Calculated properties

* cubic Mg2 Si1 (Fm-3m, cubic): r2SCAN meta-GGA B0 58 GPa; vs measured: bulk modulus = 57 GPa
* Li2Lu2Y4N7 (R-3m): r2SCAN meta-GGA B0 150 GPa
* La4OsCI2 (P-3m1): r2SCAN meta-GGA B0 50 GPa
* monoclinic Au1 Na1 S1 (C2/m, monoclinic): r2SCAN meta-GGA B0 20 GPa
* MgSi (P21/m): r2SCAN meta-GGA B0 65 GPa
* orthorhombic La2 Pb3 S12 Sn3 (Pmc2₁, orthorhombic): r2SCAN+rVV10 B0 59 GPa
* hexagonal Ga2 In1 Ni3 (P-6m2, hexagonal): r2SCAN meta-GGA B0 134 GPa
* orthorhombic Cd1 Hg2 S1 Te2 (Cmc2₁, orthorhombic): r2SCAN+rVV10 B0 48 GPa
* monoclinic F1 La4 O3 Sb1 Se1 (P2, monoclinic): r2SCAN meta-GGA B0 77 GPa
* tetragonal Cd1 Ge1 Te4 Tl2 (I-42m, tetragonal): r2SCAN meta-GGA B0 23 GPa
* tetragonal As1 Ge1 Li1 Mg1 Mn2 (P4mm, tetragonal): r2SCAN meta-GGA B0 57 GPa
* cubic Cu1 Rb1 S3 Te1 (P2₁3, cubic): r2SCAN+rVV10 B0 14 GPa